Calculated properties

Crystal & Space group & Functional & Remark & HSE06 anisotropy ratio (max/min) of the lattice thermal conductivity at 300 K & Lowest principal lattice thermal conductivity κ$_{lat}$ at T = 300 K with the HSE06 hybrid functional [W/mK] & Average lattice thermal conductivity at 300 K from the Boltzmann transport equation (HSE06) [W/mK] \\
\hline
monoclinic NiGeO$_3$ & No. 15 & Boltzmann equation in the hybrid HSE06 & without scattering by spins & 1.9 & 8.27 & 11.19 \\
orthorhombic MgSnVO$_3$F$_3$ & No. 29 & Boltzmann equation in the hybrid HSE06 & without scattering by spins & 2.1 & 4.81 & 7.72 \\